DFT results

[r2SCAN meta-GGA] Mn2Ir3PdAu (space group Cmmm): shear modulus = 103 GPa, Young's modulus (Y) = 265 GPa
[r2SCAN meta-GGA] Sc2Ru3Ga (space group Cmmm): shear modulus = 67 GPa, Young's modulus (Y) = 179 GPa